Formula & Case & Functional & Ga–N distance to coordinated ammonia [Å] & Shortest Ga–O(water) distance [Å] & Maximum Ga–O distance to coordinated water [Å] \\
\hline
[Ga(NH3)(H2O)5]3+ cation in aqueous media & six-coordinate octahedral, total spin 0 & B3LYP-D4/C-PCM with no outer waters & 2.003 & 2.015 & 2.026 \\